Calculated properties

Crystal; Case; Method; Remark; Cation interlayer distance d_1,2, counted from the surface and averaged over the two sides of the slab [angstrom]; Cation interlayer distance d_2,3, counted from the surface and averaged over the two sides of the slab [angstrom]; Cation interlayer distance d_3,4, counted from the surface and averaged over the two sides of the slab [angstrom]; Cation interlayer distance d_4,5, counted from the surface and averaged over the two sides of the slab [angstrom]; Cation interlayer distance d_5,6, counted from the surface and averaged over the two sides of the slab [angstrom]; Cation interlayer distance d_6,7, counted from the surface and averaged over the two sides of the slab [angstrom]
unsupported 12-cation-layer HfO2 (201) slab cleaved from the antipolar Pbca phase; bare slab, Miller indices for a 10.0 × 5.2 × 5.0 Å cell; r2SCAN+rVV10; not checked against measurements; 1.673; 1.767; 1.787; 1.763; 1.771; 1.775